Calculated properties

Task: estimate the r²SCAN result for orthorhombic SmAlO3.
Answer: shear modulus μ 125 GPa and modulus of elasticity 309 GPa
In experiments on it, the shear modulus is 123 GPa (perovskite, isotropic aggregate value).

Task: estimate the r²SCAN result for Gd3Ta12SbO36 (space group Cm).
Answer: average volume per atom 12.7 Å³/atom

Task: estimate the r²SCAN+rVV10 result for a (10-1)-oriented surface of In31HfTe16S32 (space group P1) (remark: may be polar).
Answer: surface energy σ 0.49 J/m2

Q: What does r²SCAN+rVV10 give for GeNb3Te6 (space group Pnma)?
A: The ΔHf is -0.55 eV per atom.